Calculated properties

1. MgO in Fm-3m, B on Mg's site next to N on O's site, charge +1, spin 1/2, about Cs symmetry, nucleus: Mg with 5 O at 1.99 to 2.18 Å, 1 N at 2.23 Å and 1 B at 2.46 Å, 2.23 Å from the atom with the most spin, mean of 2 alike: HSE (remark: this charge is never the stable one; the isotropic part lacks core polarization) ²⁵Mg A-tensor eigenvalue closest to zero -0.61 MHz, ²⁵Mg HFC principal component A_ii (middle in magnitude) 1.74 MHz, largest-magnitude principal value of the ²⁵Mg hyperfine tensor 1.75 MHz